Calculated properties

With r2SCAN+rVV10, we obtain for cubic TlIn$_7$P$_8$(110) in F-43m (remark: on the InP side of (110), S next to In, H to P) a barrier to splitting adsorbed H2S in the try's functional of 0.20 eV, a transition-state energy for splitting H2S in the try's functional of -0.68 eV and an energy of H2S's fragments side by side in the try's functional of -0.90 eV.